## TiB2 (P6/mmm, no. 191), Cl(i) diffusion
r2SCAN+rVV10 on rescaled r2SCAN geometries results
remark: not checked against measurements; one hop wasn't confirmed by a DFT saddle, so a barrier may be higher
migration barrier for diffusion within the (001) plane (without zero-point energy): 1.15 eV
migration barrier for diffusion within the (001) plane (with zero-point energy from r2SCAN): 1.12 eV